Simulation summary

According to HSE, the (100) face of Al3As2Sb (space group No. 44) (film thickness 6.2 Å) has an electron affinity (EA) of 4.93 eV.
According to GGA-PBE, the (100) face of Au2InSn intermetallic (space group No. 31) (film thickness 8.1 Å) (remark: doubtful) has a mean density of states in a window of roughly ±0.2 eV centred on EF of 0.339 states/eV per atom.
At the DFT-LDA level, the (010) face of TiCoSi (titanium cobalt silicide) (space group No. 62) (film thickness 5.5 Å) (remark: doubtful: it includes the strain energy of another functional's geometry) shows an E_surf of 2.93 J/m^2.
At the GGA-PBEsol level, Si_{Ga} in GaAl intermetallic (space group No. 166) (1/16 substitution) (remark: doubtful) shows a mean density of states in a window of roughly ±0.4 eV centred on EF of 0.388 states/eV per atom.
At the SCAN level, neutral V_{B} in B2O6PbSn (space group No. 148) (40-atom simulation cell) shows a net μ_spin per cell of 1 μ_B and a largest on-site spin moment of 0.194 μ_B.
At the PET-OMat-S (machine-learned potential) level, NbReSi4 (niobium rhenium silicide) (space group No. 12) shows a B0 of 203 GPa.
According to EAM (force field), the (10-10) face of L11 CuPt (film thickness 5.5 Å) has an E_surf of 2.59 J/m^2.
At the PBEsol+D3(BJ) level, Hg5Se2Te3 (space group R3m) (remark: doubtful: it includes the strain energy of another functional's geometry) shows a ΔHf of -0.04 eV/atom.
At the PBE+D3(BJ) level, an ultrathin sheet of BiSbTe3 (space group No. 10) (1-layer-thick film) shows an electron affinity (EA) of 4.23 eV.
According to PET-OMat-S (machine-learned potential), GaFe3O6 (space group R3) has an arithmetic mean of the Voigt and Reuss shear moduli of 83.38 GPa, a Young's modulus E in the Hill approximation of 217.9 GPa, a frequency of the highest optical mode at Γ in the computed cell of 627.7 cm^-1, an energy of mixing ΔE_mix (reference states: Fe2O3 and Ga2O3, both in space group R-3c) of -3.670 meV atom⁻¹, a ν_VRH of 0.307 and a longitudinal sound velocity vl (polycrystalline) of 7.522 km/s.
At the HSE06@PBE level, the (11-20) surface of Li3N (space group P6/mmm) (12.6 Å film) shows an electron affinity (EA) of 2.74 eV.
At the PET-MAD-S 1.6+D3(BJ) (machine-learned potential) level, calcium hafnium sulfide (CaHfS3) (space group No. 155) shows a B0 of 76 GPa.